Computed values

formula & symmetry & case & functional & average outward movement of the atoms coordinating the defect site [Å] & largest displacement magnitude among host-lattice atoms [Å] \\
\hline
W3MoSSe7 & P3m1 & neutral W vacancy (site 1 of 3), 36-atom cell & r2SCAN+D3(BJ) & -0.004 & 0.044 \\
MnNa2Sb2Zn & No. 115 & neutral sodium-site vacancy, supercell size: 24 atoms & PBE & -0.012 & 0.089 \\
InGa2As2Sb & Cm & neutral Ga-on-In antisite, under -1% of biaxial strain in the (001) plane (on the ordered crystal's own axes), 30-atom cell & PBEsol & -0.132 & 0.138 \\
InGaPSb & R3m & neutral In vacancy, 28-atom cell & PBE & -0.483 & 0.608 \\
CN2Ti3 & No. 12 & neutral titanium-site vacancy (site 1 of 4), supercell size: 36 atoms & r2SCAN & 0.088 & 0.109 \\
Ni6GeSi & P4/mmm & neutral Ni vacancy (next to 8 Ni and 4 Si), 32-atom cell & PBEsol & -0.037 & 0.058 \\
K3Nb2O9Ta & No. 99 & neutral niobium-site vacancy (site 1 of 2), supercell size: 30 atoms & PBE & 0.133 & 0.286 \\
AlGa6O12Sc & No. 1 & neutral oxygen-site vacancy (site 3 of 12), supercell size: 40 atoms & PBE & -0.077 & 0.270 \\
magnesium scandium sulfide thiospinel & - & neutral scandium antisite on the magnesium site, supercell size: 28 atoms & r2SCAN & 0.002 & 0.046 \\
NbO5V & No. 1 & neutral oxygen-site vacancy (next to 1 Nb and 2 V), supercell size: 28 atoms & PBE & -0.028 & 2.566 \\
InGaSb2 & P3m1 & neutral Sb-on-In antisite, 36-atom cell & PBEsol & 0.121 & 0.165 \\
C2GeSn3 & No. 119 & neutral tin-site vacancy (2-fold site), supercell size: 30 atoms & LDA & -0.517 & 0.993 \\
Sn4GeSi7 & Pm & neutral Si vacancy (site 5 of 7), 24-atom cell & PBEsol & -0.375 & 0.524 \\
Mg3O5Zn2 & No. 166 & neutral magnesium-site vacancy (site 2 of 2), supercell size: 40 atoms & PBEsol & 0.131 & 0.159 \\
Al2As3In4Sb3 & No. 1 & neutral antimony antisite on the aluminum site (next to 3 As and 1 Sb), supercell size: 24 atoms & PBE & 0.201 & 0.257 \\
AgAu & No. 187 & neutral gold antisite on the silver site, supercell size: 36 atoms & PBE & 0.003 & 0.006 \\
CoNiSi2 & No. 4 & neutral silicon-site vacancy (next to 4 Co, 3 Ni and 6 Si), supercell size: 32 atoms & PBE & -0.013 & 0.134 \\
CaCN2 & R-3m & neutral N-on-C antisite, 32-atom cell & PBE & -0.003 & 0.017 \\
laitakarite (Bi4Se3) & - & neutral selenium-site vacancy (6-fold site), supercell size: 28 atoms & PBE+D3(BJ) & -0.114 & 0.146 \\
TaW3 & No. 225 & neutral tungsten-site vacancy (next to 4 Ta and 4 W), supercell size: 32 atoms & PBEsol & -0.048 & 0.099 \\
CN3Zr4 & No. 123 & neutral zirconium-site vacancy (site 2 of 3), +2.4% biaxial strain in the (001) plane, 32-atom supercell & PBEsol & 0.096 & 0.111 \\
Al3As2P & No. 119 & neutral arsenic-site vacancy, supercell size: 54 atoms & PBEsol & -0.245 & 0.355 \\
Au3La2Sb & No. 25 & neutral antimony-site vacancy, +1% biaxial epitaxial strain on (001) (ordered-phase indexing), 24-atom simulation cell & PBE & -0.240 & 0.289 \\
As2Ga3Sb & No. 156 & neutral arsenic antisite on the antimony site (site 2 of 2), supercell size: 36 atoms & PBE & -0.130 & 0.133 \\